Q: What does HSE06 give for Sr<sub>8</sub>Ga<sub>8</sub>O<sub>19</sub> [Cm]?
A: The magnetization M is 0.0 μB per atom.

Q: What does HSE06 give for α-Sn2P2O7 [P21/c]?
A: The magnetization M is 0.0 μB per atom.

Task: estimate the r2SCAN result for Er<sub>2</sub>CuGa [P4/mmm] (remark: 4f moments left out).
Answer: magnetization M 0.0 μB per atom

Q: What does HSE06 give for Ca<sub>6</sub>ScCr(BO<sub>3</sub>)<sub>6</sub> [R-3] (remark: the magnetic order is undecided)?
A: The magnetization M is 0.1 μB per atom.

Task: estimate the r2SCAN+rVV10 result for MnTa<sub>4</sub>C<sub>2</sub>S<sub>4</sub> [R-3m] (remark: the magnetic order is undecided).
Answer: magnetization M 0.0 μB per atom

Task: estimate the r2SCAN result for Ho3PbN [Pm-3m] (remark: 4f moments left out).
Answer: magnetization M 0.0 μB per atom

Q: What does r2SCAN+rVV10 give for BiSb3S6 [Pmc21]?
A: The magnetization M is 0.0 μB per atom.

Task: estimate the r2SCAN+rVV10 result for ordered Sr<sub>0.5</sub>Ca<sub>0.5</sub>O<sub>2</sub> [C2/m].
Answer: magnetization M 0.0 μB per atom

Q: What does r2SCAN give for Ca3GeN [Pm-3m] (remark: the magnetic order is undecided)?
A: The magnetization M is 0.1 μB per atom.

Task: estimate the r2SCAN result for NbMnSi [P-62m].
Answer: magnetization M 0.0 μB per atom

Q: What does r2SCAN+U give for ZrVO<sub>4</sub> [P2/c]?
A: The magnetization M is 0.0 μB per atom.

Q: What does r2SCAN give for Sr15MnGe16O48 [Cm] (remark: the magnetic order is undecided)?
A: The magnetization M is 0.1 μB per atom.

Q: What does r2SCAN give for LiBa<sub>3</sub>Ru<sub>2</sub>O<sub>9</sub> [Cmcm] (remark: the magnetic order is undecided)?
A: The magnetization M is 0.0 μB per atom.

Q: What does r2SCAN give for BaMg<sub>9</sub>In<sub>3</sub> [C2/m]?
A: The magnetization M is 0.0 μB per atom.

Task: estimate the r2SCAN result for Hf<sub>4</sub>ZrN<sub>4</sub> [C2/m].
Answer: magnetization M 0.0 μB per atom

Task: estimate the r2SCAN+rVV10 result for AuIn<sub>15</sub>Se<sub>16</sub>S<sub>8</sub> [Cm].
Answer: magnetization M 0.1 μB per atom